WMoN2 (space group P3m1), P3m1 order with 6% unlike pairs by PBEsol → formation enthalpy -0.52 eV atom⁻¹
KP2BiSe6 (space group P21) by PBE+D4 → formation enthalpy -0.36 eV atom⁻¹
tetragonal O6 Pb1 Sn2 Sr1 (space group P4/mmm) by PBE → formation enthalpy -1.76 eV atom⁻¹
tetragonal Li1 N1 Sr1 (space group P4<sub>2</sub>/mmc) by PET-MAD-S 1.6 (machine-learned potential) → formation enthalpy -0.65 eV atom⁻¹